Task: estimate the LAK on r2SCAN geometries result for an O atom (bonded to 2 In and 2 Zn at 2.01 to 2.10 Å) in amorphous In-Zn-O with In:Zn = 2:1 (defect-free, melt-quenched sample 5) (remark: such values missed their lab check; a learned potential made the glass).
Answer: oxygen-17 quadrupolar coupling C_Q 2.14 MHz

Task: estimate the r2SCAN result for an O atom (bonded to 3 In and 1 Ga; 2.77 Å from the defect) at an O vacancy holding one H (charge +1; as H on metal; the missing O was bonded to 1 In, 1 Ga and 1 Zn; nearest metals Zn at 1.8 Å, In at 2.0 Å, Ga at 2.5 Å, Ga at 3.3 Å and In at 3.7 Å) in amorphous InGaZnO4 (cooled at 3 K/ps) (remark: such values missed their lab check; a learned potential made the glass).
Answer: oxygen-17 quadrupolar coupling C_Q -1.62 MHz and η_Q 0.34

Q: What does LAK on r2SCAN geometries give for an O atom (bonded to 2 In and 1 Zn; 1.72 Å from the defect) at interstitial H (charge +1; as a hydroxyl; nearest metals Zn at 2.3 Å, Zn at 2.4 Å, Zn at 2.6 Å, In at 2.8 Å and Zn at 3.0 Å) in amorphous In-Ga-Zn oxide (In:Ga:Zn = 5:1:3) (remark: such values missed their lab check; a learned potential made the glass)?
A: The oxygen-17 quadrupolar coupling C_Q is 3.02 MHz.

Q: What does r2SCAN with semicore states give for an O atom (bonded to 2 In and 1 Ga at 1.83 to 2.26 Å) in amorphous In-Ga-O with In:Ga = 1:2 (defect-free, melt-quenched sample 5) (remark: such values missed their lab check; a learned potential made the glass)?
A: The oxygen-17 quadrupolar coupling C_Q is 5.38 MHz.

Task: estimate the HSE06 on r2SCAN geometries result for an O atom (of a hydroxyl; neighbours Zn at 1.94 Å (which has 4 O), Zn at 2.01 Å (4 O), Zn at 2.10 Å (4 O); H at 0.994 Å; 0.99 Å from the defect) at interstitial H (charge +1; as a hydroxyl; nearest metals Zn at 2.5 Å, Ga at 2.5 Å, Zn at 2.5 Å, Zn at 2.6 Å and Zn at 2.7 Å) in amorphous Ga-Zn-O with Ga:Zn = 1:5 (remark: such values missed their lab check; a learned potential made the glass).
Answer: oxygen-17 quadrupolar coupling C_Q -4.44 MHz and η_Q 0.81

Q: What does HSE06 on r2SCAN geometries give for an O atom (bonded to 1 Ga and 2 Zn; 2.88 Å from the defect) at an O vacancy holding one H (charge +1; as H on metal; the missing O was bonded to 3 Ga; nearest metals Ga at 1.6 Å, Ga at 2.2 Å, Ga at 2.7 Å, Zn at 3.2 Å and Ga at 3.5 Å) in amorphous Ga-Zn-O with Ga:Zn = 2:1 (remark: such values missed their lab check; a learned potential made the glass)?
A: The oxygen-17 quadrupolar coupling C_Q is 4.93 MHz.

Q: What does LAK on r2SCAN geometries give for an O atom (bonded to 2 In and 2 Zn; 2.81 Å from the defect) at an O vacancy holding one H (charge +1; as H on metal; the missing O was bonded to 1 In, 1 Ga and 1 Zn; nearest metals Zn at 1.9 Å, In at 2.2 Å, In at 3.0 Å, Zn at 3.1 Å and Zn at 3.1 Å) in amorphous indium gallium zinc oxide with an atomic ratio of In:Ga:Zn = 2:1:3 (remark: such values missed their lab check; a learned potential made the glass; includes a lasting rearrangement of the glass)?
A: The oxygen-17 quadrupolar coupling C_Q is -2.03 MHz.

Q: What does HSE06 on r2SCAN geometries give for an O atom (bonded to 2 In and 2 Ga; 3.54 Å from the defect) at an O vacancy holding two H (charge +2; as one H on metal and a hydroxyl; the missing O was bonded to 2 In, 1 Ga and 1 Zn; nearest metals Zn at 2.0 Å, In at 2.2 Å, In at 2.3 Å, Ga at 2.5 Å and In at 3.4 Å) in amorphous indium gallium zinc oxide with an atomic ratio of In:Ga:Zn = 1:2:1 (remark: such values missed their lab check; a learned potential made the glass)?
A: The oxygen-17 quadrupolar coupling C_Q is 2.32 MHz.

Q: What does HSE06 on r2SCAN geometries give for an O atom (bonded to 2 Ga and 1 Zn; 3.60 Å from the defect) at an O vacancy with one H 3.9 Å away (charge -1; as H on metal; the missing O was bonded to 3 Ga; the metals nearest to the vacant site are Ga at 1.3 Å, Ga at 1.5 Å, Zn at 1.8 Å, Zn at 3.2 Å and Zn at 3.3 Å) in amorphous Ga-Zn-O with Ga:Zn = 1:1 (remark: such values missed their lab check; a learned potential made the glass; metals trap two of the electrons)?
A: The oxygen-17 quadrupolar coupling C_Q is 5.71 MHz.

Q: What does LAK on r2SCAN geometries give for an O atom (bonded to 1 In and 3 Ga; to 1 In and 2 Ga without the defect; 3.96 Å from the defect) at interstitial H (charge -1; as H on metal; nearest metals Ga at 1.5 Å, Ga at 2.6 Å, Ga at 2.7 Å, In at 2.8 Å and Ga at 3.1 Å) in amorphous In-Ga-O with In:Ga = 1:5 (remark: such values missed their lab check; a learned potential made the glass; usually not the lowest form at this charge; includes a lasting rearrangement of the glass; the sign means little, as η is near 1)?
A: The oxygen-17 quadrupolar coupling C_Q is -2.88 MHz.

Task: estimate the HSE06 on r2SCAN geometries result for an O atom (bonded to 3 Ga; 2.40 Å from the defect) at an O vacancy (charge 0; the missing O was bonded to 4 Ga; nearest metals Ga at 1.2 Å, Ga at 1.7 Å, Ga at 2.2 Å, Ga at 2.5 Å and Ga at 3.5 Å) in amorphous Ga2O3 (remark: such values missed their lab check; a learned potential made the glass).
Answer: oxygen-17 quadrupolar coupling C_Q 6.97 MHz

Q: What does r2SCAN with semicore states give for an O atom (bonded to 2 In and 1 Ga at 1.86 to 2.18 Å) in amorphous In-Ga oxide (In:Ga = 1:1) (defect-free, quenched sample 8) (remark: such values missed their lab check; a learned potential made the glass)?
A: The oxygen-17 quadrupolar coupling C_Q is 5.41 MHz.

Q: What does r2SCAN with semicore states give for an O atom (bonded to 1 In, 2 Ga and 1 Zn at 1.84 to 2.29 Å) in amorphous indium gallium zinc oxide with an atomic ratio of In:Ga:Zn = 2:3:1 (defect-free, melt-quenched sample 8) (remark: such values missed their lab check; a learned potential made the glass)?
A: The oxygen-17 quadrupolar coupling C_Q is 3.34 MHz.

Task: estimate the r2SCAN result for an O atom (bonded to 1 In and 2 Ga; 2.39 Å from the defect) at an O vacancy holding one H (charge -1; as H on metal; the missing O was bonded to 2 In and 2 Ga; nearest metals In at 1.6 Å, In at 2.0 Å, Ga at 2.2 Å, Ga at 3.0 Å and Ga at 3.3 Å) in amorphous In-Ga oxide (In:Ga = 2:1) (remark: such values missed their lab check; a learned potential made the glass; it may ionize in a larger cell; metals trap two of the electrons, and in HSE06 such forms are almost never as stable as charge +1; includes a lasting rearrangement of the glass).
Answer: oxygen-17 quadrupolar coupling C_Q 5.61 MHz and η_Q 0.29

Task: estimate the LAK on r2SCAN geometries result for an O atom (bonded to 1 In and 3 Zn; 3.51 Å from the defect) at an O vacancy (charge +2; the missing O was bonded to 4 Zn; nearest metals Zn at 2.1 Å, Zn at 2.4 Å, Zn at 2.5 Å, Zn at 3.1 Å and Zn at 3.2 Å) in amorphous In-Zn-O with In:Zn = 1:5 (remark: such values missed their lab check; a learned potential made the glass; includes a lasting rearrangement of the glass).
Answer: oxygen-17 quadrupolar coupling C_Q -1.90 MHz

Q: What does HSE06 on r2SCAN geometries give for an O atom (bonded to 1 Ga and 3 Zn; 3.08 Å from the defect) at an O vacancy holding one H (charge +1; as H on metal; the missing O was bonded to 4 Zn; nearest metals Zn at 1.7 Å, Zn at 2.0 Å, Zn at 2.2 Å, Zn at 2.7 Å and Zn at 3.2 Å) in amorphous Ga-Zn-O with Ga:Zn = 1:2 (remark: such values missed their lab check; a learned potential made the glass)?
A: The oxygen-17 quadrupolar coupling C_Q is 1.93 MHz.

Q: What does LAK on r2SCAN geometries give for an O atom (bonded to 2 Ga and 1 Zn; 3.65 Å from the defect) at an O vacancy holding one H (charge -1; as H on metal; the missing O was bonded to 3 Ga; nearest metals Ga at 1.5 Å, Ga at 2.1 Å, Ga at 2.4 Å, Ga at 3.7 Å and Ga at 3.8 Å) in amorphous indium gallium zinc oxide with an atomic ratio of In:Ga:Zn = 1:4:1 (remark: such values missed their lab check; a learned potential made the glass; metals trap two of the electrons, and in HSE06 such forms are almost never as stable as charge +1)?
A: The oxygen-17 quadrupolar coupling C_Q is 4.22 MHz.

Task: estimate the LAK on r2SCAN geometries result for an O atom (bonded to 2 In and 2 Zn; 2.63 Å from the defect) at an O vacancy (charge +2; the missing O was bonded to 4 Zn; nearest metals Zn at 2.0 Å, Zn at 2.1 Å, Zn at 2.3 Å, Zn at 2.5 Å and Zn at 3.5 Å) in amorphous In-Zn-O with In:Zn = 1:2 (remark: such values missed their lab check; a learned potential made the glass; includes a lasting rearrangement of the glass).
Answer: oxygen-17 quadrupolar coupling C_Q -1.79 MHz

Task: estimate the r2SCAN result for an O atom (bonded to 2 Ga and 1 Zn; 3.19 Å from the defect) at interstitial H (charge -1; as H on metal; nearest metals Zn at 1.6 Å, Ga at 1.7 Å, Ga at 3.0 Å, Ga at 3.1 Å and Ga at 3.6 Å) in amorphous Ga-Zn oxide (Ga:Zn = 5:1) (remark: such values missed their lab check; a learned potential made the glass; usually not the lowest form at this charge).
Answer: oxygen-17 quadrupolar coupling C_Q 5.93 MHz and η_Q 0.69

Q: What does HSE06 on r2SCAN geometries give for an O atom (bonded to 3 In and 1 Ga; 2.75 Å from the defect) at an O vacancy holding one H (charge +1; as H on metal; the missing O was bonded to 2 Ga and 1 Zn; nearest metals Ga at 1.8 Å, Zn at 1.9 Å, Ga at 2.8 Å, Ga at 3.2 Å and In at 3.5 Å) in amorphous indium gallium zinc oxide with an atomic ratio of In:Ga:Zn = 10:1:1 (remark: such values missed their lab check; a learned potential made the glass)?
A: The oxygen-17 quadrupolar coupling C_Q is -2.74 MHz.

Q: What does HSE06 on r2SCAN geometries give for an O atom (bonded to 1 In and 3 Ga; to 1 In and 2 Ga without the defect; 3.49 Å from the defect) at an O vacancy (charge +2; the missing O was bonded to 2 In and 2 Ga; nearest metals Ga at 2.3 Å, In at 2.3 Å, Ga at 2.4 Å, In at 2.6 Å and Ga at 3.4 Å) in amorphous In-Ga-O with In:Ga = 3:1 (remark: such values missed their lab check; a learned potential made the glass; includes a lasting rearrangement of the glass)?
A: The oxygen-17 quadrupolar coupling C_Q is 3.54 MHz.

Q: What does HSE06 on r2SCAN geometries give for an O atom (bonded to 1 In and 3 Zn; 3.11 Å from the defect) at interstitial H (charge -1; as H on metal; nearest metals In at 1.8 Å, Zn at 2.5 Å, Zn at 2.6 Å, Zn at 2.7 Å and Zn at 3.2 Å) in amorphous In-Zn-O with In:Zn = 1:3 (remark: such values missed their lab check; a learned potential made the glass; usually not the lowest form at this charge)?
A: The oxygen-17 quadrupolar coupling C_Q is -1.82 MHz.

Task: estimate the LAK on r2SCAN geometries result for an O atom (bonded to 2 In and 2 Zn; 2.39 Å from the defect) at an O vacancy with one H 4.2 Å away (charge +1; as H on metal; the missing O was bonded to 3 In and 1 Zn; the metals nearest to the vacant site are In at 2.0 Å, In at 2.3 Å, In at 2.5 Å, Zn at 2.6 Å and Zn at 2.6 Å) in amorphous In-Zn-O with In:Zn = 1:1 (remark: such values missed their lab check; a learned potential made the glass).
Answer: oxygen-17 quadrupolar coupling C_Q 1.15 MHz

Q: What does LAK on r2SCAN geometries give for an O atom (of a hydroxyl; neighbours Ga at 1.87 Å (which has 4 O), In at 2.16 Å (5 O); H at 1.006 Å; 1.01 Å from the defect) at interstitial H (charge +1; as a hydroxyl; nearest metals Ga at 2.5 Å, Zn at 2.6 Å, Ga at 2.7 Å, In at 2.7 Å and In at 2.8 Å) in amorphous indium gallium zinc oxide with an atomic ratio of In:Ga:Zn = 1:1:2 (remark: such values missed their lab check; a learned potential made the glass; includes a lasting rearrangement of the glass)?
A: The oxygen-17 quadrupolar coupling C_Q is 5.51 MHz and the η_Q is 0.52.

Task: estimate the LAK on r2SCAN geometries result for an O atom (bonded to 1 In and 2 Zn at 1.89 to 2.00 Å) in amorphous In-Ga-Zn oxide (In:Ga:Zn = 3:2:1) (defect-free, quenched sample 8) (remark: such values missed their lab check; a learned potential made the glass; the sign means little, as η is near 1).
Answer: oxygen-17 quadrupolar coupling C_Q 4.01 MHz

Task: estimate the r2SCAN result for an O atom (bonded to 1 In and 3 Zn; 3.86 Å from the defect) at interstitial H (charge +1; as a hydroxyl; nearest metals Zn at 2.3 Å, Zn at 2.4 Å, Zn at 2.5 Å, Ga at 2.8 Å and Zn at 2.8 Å) in amorphous indium gallium zinc oxide with an atomic ratio of In:Ga:Zn = 1:3:6 (remark: such values missed their lab check; a learned potential made the glass).
Answer: oxygen-17 quadrupolar coupling C_Q -1.65 MHz and η_Q 0.49

Task: estimate the r2SCAN with semicore states result for an O atom (bonded to 4 In at 2.14 to 2.39 Å) in amorphous In2O3 (defect-free, melt-quenched sample 5) (remark: such values missed their lab check; a learned potential made the glass).
Answer: oxygen-17 quadrupolar coupling C_Q 2.45 MHz

Task: estimate the LAK on r2SCAN geometries result for an O atom (bonded to 1 Ga and 3 Zn; to 1 Ga and 2 Zn without the defect; 3.44 Å from the defect) at interstitial H (charge +1; as a hydroxyl; nearest metals Zn at 2.4 Å, Zn at 2.4 Å, Zn at 2.5 Å, Zn at 2.7 Å and In at 2.7 Å) in amorphous indium gallium zinc oxide with an atomic ratio of In:Ga:Zn = 1:1:4 (remark: such values missed their lab check; a learned potential made the glass).
Answer: oxygen-17 quadrupolar coupling C_Q 1.60 MHz

Task: estimate the LAK on r2SCAN geometries result for an O atom (bonded to 2 In, 1 Ga and 1 Zn at 2.01 to 2.27 Å) in amorphous indium gallium zinc oxide with an atomic ratio of In:Ga:Zn = 2:1:2 (defect-free, melt-quenched sample 5) (remark: such values missed their lab check; a learned potential made the glass; the sign means little, as η is near 1).
Answer: oxygen-17 quadrupolar coupling C_Q -1.78 MHz

Task: estimate the r2SCAN result for an O atom (bonded to 1 In and 3 Zn; to 1 In and 2 Zn without the defect; 2.78 Å from the defect) at interstitial H (charge -1; as H on metal; nearest metals Zn at 1.7 Å, Zn at 1.8 Å, Zn at 2.9 Å, Zn at 2.9 Å and In at 3.1 Å) in amorphous In-Ga-Zn oxide (In:Ga:Zn = 5:1:6) (remark: such values missed their lab check; a learned potential made the glass; usually not the lowest form at this charge).
Answer: oxygen-17 quadrupolar coupling C_Q -3.32 MHz and η_Q 0.11

Q: What does LAK on r2SCAN geometries give for an O atom (bonded to 4 In at 2.10 to 2.55 Å) in amorphous In-Zn-O with In:Zn = 5:1 (defect-free, melt-quenched sample 3) (remark: such values missed their lab check; a learned potential made the glass)?
A: The oxygen-17 quadrupolar coupling C_Q is 2.76 MHz.